Simulation summary

Formula, Space group, System, Method, Result
Fe₃LaBa₂O₉, P3̄m1, -, DFT-r2SCAN, lattice constant a 5.559 Å; lattice constant c 6.781 Å
Ti₂Hf₃S₄Se₆, -, sheet, DFT-r2SCAN, lattice constant a 3.646 Å; lattice constant b 15.86 Å; height between the outermost atoms 3.207 Å